Calculated properties

| compound | symmetry | system | functional | remark | result |
|---|---|---|---|---|---|
| gallium aluminum arsenide (Ga₇AlAs₈) | F-43m | Ru atom occupying a Ga lattice site, ordered alloy, Wyckoff position 4a, coordinated by 4 As at an average distance of 2.46 Å | r2SCAN with HSE06 band edges | - | maximum stable charge state, q_max 1 e; lowest stable net charge -1 e |
| GaAl3P4 | P-43m | interstitial B, an ordered alloy | HSE06 | a lower state may be missing; this method missed its lab check | maximum stable charge state, q_max 3 e; lowest stable net charge -1 e |
| magnesium zinc selenide (MgZnSe₂) | P-4m2 | Co atom occupying a Zn lattice site, atomically ordered alloy | r2SCAN+rVV10 with HSE06 band edges | this method missed its lab check | maximum stable charge state, q_max 1 e; lowest stable net charge -1 e |
| MgZn3Se4 | P-43m | Cu on Zn's site, an ordered alloy | DD-RSH-CAM | this method missed its lab check | maximum stable charge state, q_max 0.00 e; lowest stable net charge -1 e |
| indium aluminum phosphide (InAlP₂) | P-4m2 | Ru atom occupying an Al lattice site | r2SCAN with HSE06 band edges | - | maximum stable charge state, q_max 1 e |
| orthorhombic ZrPbO₃ | - | Re atom occupying a Pb lattice site, 4h Wyckoff site, 8 O neighbours, mean distance 2.73 Å | HSE06 | a further charge may be stable | maximum stable charge state, q_max 5 e; lowest stable net charge -3 e |
| rhombohedral MoS₂ | - | Sr atom occupying a Mo lattice site | r2SCAN+rVV10 with HSE06 band edges | a further charge may be stable | maximum stable charge state, q_max 0.00 e; lowest stable net charge -2 e |
| rhombohedral Bi2Te3 | R-3m | Ta on Bi's site | HSE06 | this method missed its lab check | maximum stable charge state, q_max 2 e; lowest stable net charge 0.00 e |
| rhombohedral TiBaO₃ | - | Ge atom occupying a Ti lattice site | r2SCAN with HSE06 band edges | a further charge may be stable | maximum stable charge state, q_max 1 e |
| Bi₃SbTe₆ | R-3m | Sn atom occupying a Te lattice site, at the 6c lattice site of an ordered alloy, surrounded by 3 bismuth atoms averaging 3.07 Å from the site | r2SCAN+rVV10 with HSE06 band edges | a charge may not be stable; a further charge may be stable; this method missed its lab check | maximum stable charge state, q_max 4 e |
| 2H-MoTe2 | P63/mmc | K on Mo's site | HSE06 | a further charge may be stable | maximum stable charge state, q_max 0.00 e |
| gallium aluminum antimonide (GaAlSb₂) | P-4m2 | Mo atom occupying a Ga lattice site, atomically ordered alloy | HSE06 | - | maximum stable charge state, q_max 1 e; lowest stable net charge -1 e |
| galena (PbS) | Fm-3m | interstitial Na | DD-RSH-CAM | a lower state may be missing; this method missed its lab check | maximum stable charge state, q_max 1 e; lowest stable net charge 0.00 e |
| Mg3CdTe4 | P-43m | Rh on Cd's site, an ordered alloy | HSE06 | - | maximum stable charge state, q_max 1 e; lowest stable net charge -1 e |
| cubic diamond (C) | - | I at a substitutional site | DD-RSH-CAM | - | maximum stable charge state, q_max 3 e; lowest stable net charge -1 e |